First-principles data

r2SCAN+rVV10 gives W(NtBu)2(NMe2)2 adsorbed on Mo(110), with half a layer of O in threefold hollows (2×1) (not dissociated, surface concentration 0.55E14 cm-2) a slab deformation energy of 0.51 eV, an adsorbate preparation energy of 1.88 eV, an adsorbate-slab interaction energy, excluding deformation energies of -4.84 eV and a nonlocal correlation contribution to the adsorption energy (dispersion) of -1.39 eV. r2SCAN+rVV10 predicts that AlH3(NMe3) adsorbed on bare NiSi(010), in the setting Pnma, whose b is the shortest axis (not dissociated, surface concentration 0.89E14 cm-2) (remark: the thin slab distorts; the surface is metastable, as it has a lower form; at best metastable, as a reacted form is lower in r2SCAN+rVV10) has a slab deformation energy of 0.49 eV, an adsorbate preparation energy of 0.60 eV, an adsorbate-slab interaction energy, excluding deformation energies of -3.53 eV and a nonlocal correlation contribution to the adsorption energy (dispersion) of -0.45 eV. r2SCAN+rVV10 gives CF(ads) on a-SiO₂, OH site density 4.1 /nm² (not dissociated, surface concentration 0.69E14 cm-2) (remark: one small patch, and a learned potential made the glass; the surface is metastable, as it has a lower form; at best metastable, as a reacted form is lower in r2SCAN+rVV10) a slab deformation energy of 0.10 eV, an adsorbate preparation energy of 0.00 eV, an adsorbate-slab interaction energy, excluding deformation energies of -0.60 eV, a nonlocal correlation contribution to the adsorption energy (dispersion) of -0.08 eV, a ZPE change on adsorption of 0.04 eV and a highest normal-mode wavenumber of the adsorbate in the harmonic approximation of 1275 cm⁻¹. r2SCAN+rVV10 predicts that C2H6 adsorbed on β-Si3N4(0001) with 6.0 NH2 and 6.0 NH per nm² (coverage 0.67 per nm², intact) has a slab deformation energy of 0.00 eV, an adsorbate preparation energy of 0.00 eV, an adsorbate-slab interaction energy, excluding deformation energies of -0.23 eV and a nonlocal correlation contribution to the adsorption energy (dispersion) of -0.15 eV. r2SCAN+rVV10 predicts that (3-aminopropyl)triethoxysilane adsorbed on Si0.5Ge0.5(100)-(2×1), with one H on each dimer atom (not dissociated, surface concentration 0.41E14 cm-2) (remark: one random arrangement of the alloy) has a slab deformation energy of 0.01 eV, an adsorbate preparation energy of 0.01 eV, an adsorbate-slab interaction energy, excluding deformation energies of -0.70 eV and a nonlocal correlation contribution to the adsorption energy (dispersion) of -0.44 eV. r2SCAN+rVV10 gives trisilylamine adsorbed on bare C54-TiSi2(001) (coverage 0.64 per nm², intact) (remark: the thin slab distorts; the surface is metastable, as it has a lower form; at best metastable, as a reacted form is lower in r2SCAN+rVV10; a bond of the surface opens) a slab deformation energy of 0.45 eV, an adsorbate preparation energy of 2.44 eV, an adsorbate-slab interaction energy, excluding deformation energies of -4.62 eV and a nonlocal correlation contribution to the adsorption energy (dispersion) of -0.52 eV. r2SCAN+rVV10 gives ZrCp(NMe2)3 adsorbed on 4H-SiC(0001), with one H on each top Si atom (not dissociated, surface concentration 1.02E14 cm-2) a slab deformation energy of 0.00 eV, an adsorbate preparation energy of 0.02 eV, an adsorbate-slab interaction energy, excluding deformation energies of -0.57 eV and a nonlocal correlation contribution to the adsorption energy (dispersion) of -0.55 eV. r2SCAN+rVV10 gives H₂O₂ on CH₃-terminated Si(111), all top-layer Si dangling bonds capped by CH₃ (not dissociated, surface concentration 0.87E14 cm-2) (remark: at best metastable, as a reacted form is lower in r2SCAN+rVV10) a slab deformation energy of 0.01 eV, an adsorbate preparation energy of 0.00 eV, an adsorbate-slab interaction energy, excluding deformation energies of -0.22 eV, a nonlocal correlation contribution to the adsorption energy (dispersion) of -0.09 eV, a ZPE change on adsorption of 0.03 eV and a highest normal-mode wavenumber of the adsorbate in the harmonic approximation of 3745 cm⁻¹. r2SCAN+rVV10 predicts that PH₃ adsorbed on the bare (0001) facet of Ru (not dissociated, surface concentration 0.99E14 cm-2) (remark: at best metastable, as a reacted form is lower in r2SCAN+rVV10) has a slab deformation energy of 0.08 eV, an adsorbate preparation energy of 0.04 eV, an adsorbate-slab interaction energy, excluding deformation energies of -1.97 eV, a nonlocal correlation contribution to the adsorption energy (dispersion) of -0.25 eV, a ZPE change on adsorption of 0.09 eV and a highest normal-mode wavenumber of the adsorbate in the harmonic approximation of 2391 cm⁻¹. r2SCAN+rVV10 gives AlCl₃ on the unpassivated, Ti-terminated (111) surface of TiN (not dissociated, surface concentration 1.08E14 cm-2) (remark: the slab's magnetism is unchecked; the slab's magnetism is probably much exaggerated; at best metastable, as a reacted form is lower in r2SCAN+rVV10) a slab deformation energy of 0.05 eV, an adsorbate preparation energy of 0.75 eV, an adsorbate-slab interaction energy, excluding deformation energies of -3.86 eV, a nonlocal correlation contribution to the adsorption energy (dispersion) of -0.45 eV, a ZPE change on adsorption of 0.01 eV and a highest normal-mode wavenumber of the adsorbate in the harmonic approximation of 461 cm⁻¹. r2SCAN+rVV10 predicts that AlMe2Cl adsorbed on GaN(10-10), with one NH2 on each top Ga and one H on each top N (not dissociated, surface concentration 1.01E14 cm-2) has a slab deformation energy of 0.51 eV, an adsorbate preparation energy of 0.57 eV, an adsorbate-slab interaction energy, excluding deformation energies of -3.06 eV and a nonlocal correlation contribution to the adsorption energy (dispersion) of -0.37 eV. r2SCAN+rVV10 predicts that pyrrole adsorbed on fluorinated monoclinic HfO2(-111), with 18.3 F per nm² (not dissociated, surface concentration 0.76E14 cm-2) (remark: the surface is metastable, as it has a lower form; a bond of the surface opens) has a slab deformation energy of 0.40 eV, an adsorbate preparation energy of 0.09 eV, an adsorbate-slab interaction energy, excluding deformation energies of -1.30 eV and a nonlocal correlation contribution to the adsorption energy (dispersion) of -0.38 eV. r2SCAN+rVV10 gives pyridine adsorbed on hydroxylated monoclinic ZrO2(-111), with 4.5 bridging OH per nm² (coverage 0.75 per nm², intact) a slab deformation energy of 0.17 eV, an adsorbate preparation energy of 0.01 eV, an adsorbate-slab interaction energy, excluding deformation energies of -1.37 eV and a nonlocal correlation contribution to the adsorption energy (dispersion) of -0.34 eV. r2SCAN+rVV10 gives BCl3 adsorbed on AlN(0001), with NH2 on three in four of the top Al atoms and NH3 on the rest (coverage 1.00 per nm², intact) (remark: the slab has an unscreened polarization field) a slab deformation energy of 1.15 eV, an adsorbate preparation energy of 2.07 eV, an adsorbate-slab interaction energy, excluding deformation energies of -4.14 eV, a nonlocal correlation contribution to the adsorption energy (dispersion) of -0.36 eV, a ZPE change on adsorption of 0.03 eV and a highest normal-mode wavenumber of the adsorbate in the harmonic approximation of 854 cm⁻¹. r2SCAN+rVV10 predicts that PhNH2 on bare Co(0001) (not dissociated, surface concentration 1.19E14 cm-2) has a slab deformation energy of 0.26 eV, an adsorbate preparation energy of 0.92 eV, an adsorbate-slab interaction energy, excluding deformation energies of -3.27 eV and a nonlocal correlation contribution to the adsorption energy (dispersion) of -0.79 eV. r2SCAN+rVV10 gives Sc(MeCp)3 adsorbed on hydroxylated α-Al2O3(0001), with 15.3 bridging OH per nm² (not dissociated, surface concentration 0.73E14 cm-2) (remark: partly dissociated, with a bond stretched by over 18%) a slab deformation energy of 0.04 eV, an adsorbate preparation energy of 0.16 eV, an adsorbate-slab interaction energy, excluding deformation energies of -1.12 eV and a nonlocal correlation contribution to the adsorption energy (dispersion) of -0.65 eV. r2SCAN+rVV10 predicts that SiCl₂ adsorbed on Ir(111)-(2×2)-O with 0.25 ML O in fcc hollows (not dissociated, surface concentration 0.98E14 cm-2) (remark: a bond of the surface opens) has a slab deformation energy of 2.32 eV, an adsorbate preparation energy of 0.09 eV, an adsorbate-slab interaction energy, excluding deformation energies of -6.83 eV, a nonlocal correlation contribution to the adsorption energy (dispersion) of -0.45 eV, a ZPE change on adsorption of 0.08 eV and a highest normal-mode wavenumber of the adsorbate in the harmonic approximation of 901 cm⁻¹. r2SCAN+rVV10 gives GaMe3 adsorbed on hydroxylated bixbyite Y2O3(111), with 3.1 bridging OH per nm² (not dissociated, surface concentration 0.52E14 cm-2) a slab deformation energy of 0.27 eV, an adsorbate preparation energy of 0.66 eV, an adsorbate-slab interaction energy, excluding deformation energies of -2.95 eV and a nonlocal correlation contribution to the adsorption energy (dispersion) of -0.42 eV. r2SCAN+rVV10 predicts that atomic F adsorbed on graphite(0001) (θ = 0.77 nm⁻²) has a slab deformation energy of 0.84 eV, an adsorbate-slab interaction energy, excluding deformation energies of -2.39 eV, a nonlocal correlation contribution to the adsorption energy (dispersion) of -0.08 eV, a ZPE change on adsorption of 0.06 eV and a highest normal-mode wavenumber of the adsorbate in the harmonic approximation of 421 cm⁻¹. r2SCAN+rVV10 gives CCl₄ adsorbed on the bare (111) facet of Cu (not dissociated, surface concentration 1.14E14 cm-2) (remark: at best metastable, as a reacted form is lower in r2SCAN+rVV10) a slab deformation energy of 0.03 eV, an adsorbate preparation energy of 0.02 eV, an adsorbate-slab interaction energy, excluding deformation energies of -0.61 eV, a nonlocal correlation contribution to the adsorption energy (dispersion) of -0.46 eV, a ZPE change on adsorption of -0.01 eV and a highest normal-mode wavenumber of the adsorbate in the harmonic approximation of 743 cm⁻¹. r2SCAN+rVV10 gives iPrOH adsorbed on a free monolayer of WSe2 (not dissociated, surface concentration 0.66E14 cm-2) a slab deformation energy of 0.00 eV, an adsorbate preparation energy of 0.00 eV, an adsorbate-slab interaction energy, excluding deformation energies of -0.34 eV and a nonlocal correlation contribution to the adsorption energy (dispersion) of -0.23 eV. r2SCAN+rVV10 gives MgCp2 adsorbed on fluorinated wurtzite ZnO(10-10), with 11.9 F per nm² (not dissociated, surface concentration 0.75E14 cm-2) (remark: partly dissociated, with a bond stretched by over 18%; the gap nearly closes, so it's sensitive to the cell and method; the surface is metastable, as it has a lower form; a bond of the surface opens) a slab deformation energy of 1.86 eV, an adsorbate preparation energy of 1.73 eV, an adsorbate-slab interaction energy, excluding deformation energies of -5.27 eV and a nonlocal correlation contribution to the adsorption energy (dispersion) of -0.53 eV. r2SCAN+rVV10 predicts that pyridine adsorbed on bare β-Ga2O3(010) (not dissociated, surface concentration 0.73E14 cm-2) (remark: the surface is metastable, as it has a lower form) has a slab deformation energy of 0.43 eV, an adsorbate preparation energy of 0.04 eV, an adsorbate-slab interaction energy, excluding deformation energies of -2.64 eV and a nonlocal correlation contribution to the adsorption energy (dispersion) of -0.37 eV. r2SCAN+rVV10 gives MoO₂Cl₂* on hexagonal La₂O₃(0001) hydroxylated to 10.0 OH per nm² (not dissociated, surface concentration 0.83E14 cm-2) (remark: partly dissociated, with a bond stretched by over 18%; one of several forms of this termination; the surface is metastable, as it has a lower form; a bond of the surface opens) a slab deformation energy of 2.43 eV, an adsorbate preparation energy of 2.74 eV, an adsorbate-slab interaction energy, excluding deformation energies of -8.34 eV, a nonlocal correlation contribution to the adsorption energy (dispersion) of -0.52 eV, a ZPE change on adsorption of 0.03 eV and a highest normal-mode wavenumber of the adsorbate in the harmonic approximation of 956 cm⁻¹.